First-principles data

crystal; symmetry; system; theory; density of states within about 0.4 eV of the Fermi level [states/eV per atom]
NiSi; No. 59; substitutional Al on the Ni site, 1 in 16; r²SCAN; 0.332
Na16Ba6N; Im-3m; -; SG4; 0.817